Calculated properties

When Al2BiSbO8 (Immm, No. 71) is calculated with SevenNet-l3i5 (machine-learned potential), the formation energy from the elements is -1.85 eV/atom.
We ran DFT-PBEsol on Ni4InSb (C2/m, No. 12) and found that its formation energy from the elements is -0.05 eV/atom.
We ran DFT-PBEsol on Ca3Al2S6 (R3, No. 146) and found that its bulk elastic modulus is 28 GPa.
When ScSbS2 (P1, No. 1) (cell parameters taken from ScBiS2) is calculated with r2SCANh, the calculated bandgap is 1.52 eV.
When Hf2Zr2C (P-3m1, No. 164) is calculated with r2SCAN+D3(BJ), the atomic volume is 18.9 Å^3/atom.
When GeSb2Se2Te2 (R-3m) is calculated with DFT (r2SCAN), the length of lattice vector a is 4.155 Å, the lattice constant c is 38.39 Å, the density is 6.332 g/cc, the mean NN distance is 2.906 Å, the d_min(Se–first shell) is 2.815 Å and the longest Se bond length in the first coordination shell is 3.137 Å.
When CuAgAl2Se2Te2 (P1, No. 1) is calculated with DD-r2SCANH, the calculated bandgap is 2.32 eV.
We ran MACE-MPA-0 (machine-learned potential) on CuInSn2O6 (R3, No. 146) and found that its formation energy from the elements is -1.50 eV/atom.
When Y5AlSb6 (R3, No. 146) is calculated with r2SCAN-L, the D(E) averaged from about 0.4 eV below to about 0.4 eV above E_F is 0.190 states/eV per atom.
When WRe2S5Te (P3m1) is calculated with DFT (LDA), the atomic volume is 17.9 Å^3/atom.
When GeSiC (P3m1, No. 156) (under 3 GPa pressure) is calculated with PBEsol+SOC, the D(E) averaged from about 0.2 eV below to about 0.2 eV above E_F is 0.193 states/eV per atom.
We ran DFT-PBEsol on CuAlBr4 (I-4, No. 82) and found that its elastic constant C33 is 21.72 GPa, its elastic constant C44 is 11.67 GPa, its VRH Poisson's ratio is 0.192, its isotropic aggregate V_P is 2.167 km/s, its shear sound speed (polycrystalline) is 1.338 km/s and its elastic-constant Debye temperature T_D is 143.6 K.